Simulation summary

Formula  Space group  System  Method  Result
Sr<sub>4</sub>In<sub>2</sub>N  I4<sub>1</sub>/amd, #141  B-for-N substitution (BN), 1 of 4 replaced  r2SCAN  unit cell dimension a 5.303 Å; lattice parameter c 30.95 Å; ⟨d⟩ from the doped site to its 6 NNs 2.753 Å; lattice volume change on a per-atom basis 3.406 %
VSnO<sub>4</sub>  Cmmm, #65  -  HSE06  Debye temperature Θ<sub>D</sub> from the average sound velocity 680.3 K